Computed values

## bare TiN(100), surface Ti atom (bonded to 5 N, and to N of the adsorbate; level with the adsorbate-free surface's top heavy atom; one of 2 alike) beside intact adsorbed Hf(NMe2)4, coverage 0.86 per nm²
RPBE ΔSCF on r²SCAN+rVV10 geometries results
remark: its lab check passed, but had no case like this
XPS chemical shift of Ti 2p3/2 from the substrate component: 0.14 eV

## bare C54-phase TiSi₂(001), surface Ti atom (bonded to 8 Si, and to N of the adsorbate; 0.2 Å above the adsorbate-free surface's top heavy atom; one of 3 alike) beside reacted Ta(NMe2)5 (split into C8H24N4Ta (on Si and Ti) and C2H6N (on Ti)), surface coverage 0.64 nm⁻²
r²SCAN ΔSCF on r²SCAN+rVV10 geometries results
remark: its lab check passed, but had no case like this; the thin slab distorts; the surface is metastable, as it has a lower form; other products may be lower
XPS chemical shift of Ti 2p3/2 from the substrate component: 0.90 eV
Ti 2p3/2 core-level shift excluding final-state screening, relative to the same line of the substrate: 1.09 eV
Ti 2p3/2 final-state shift vs. the substrate line: -0.19 eV

## hydroxylated (001) surface of anatase TiO₂ with 4.7 terminal OH groups per nm², surface Ti atom (bonded to 6 O; 1.4 Å below the adsorbate-free surface's top heavy atom) beside the adsorbed product of the step O-Ti(OiPr)3* + H2O → O-Ti(OH)(OiPr)2* + iPrOH (earlier: Ti(OiPr)4 binds at O-H and loses OiPr as iPrOH), surface coverage 0.78 nm⁻²
PBEsol ΔSCF on r²SCAN+rVV10 geometries results
remark: its lab check passed, but had no case like this; the real surface's full reconstruction is left out; the product may have lower forms; less sure for a transition metal in a compound
XPS chemical shift of Ti 2p3/2 from the substrate component: -0.28 eV